First-principles data

| Crystal | Symmetry | System | Functional | Remark | Computed direct gap E_g,dir [eV] | measured |
|---|---|---|---|---|---|---|
| MoLi3O3F3 | R3 | ε_biax = +2% in the (0001) plane, all other strains zero | hybrid DFT (HSE06) | - | 5.712 | - |
| Au2GeS3 | Cmc2_1 | - | DD-RSH-CAM | - | 2.817 | - |
| GaInSe2Te | Cm | ε_biax = -2.25% in the (001) plane, all other strains zero | HSE06+D3(BJ) | doubtful: the run may have ended in a false, metastable or unconverged electronic or spin state | 0.208 | - |
| rutile SnO2 | P4_2/mnm | ε_biax = +2% in the (100) plane, all other strains zero | hybrid DFT (HSE06) | - | 2.296 | unstrained SnO2 (P42/mnm): band gap = 3.47 eV (298 K) |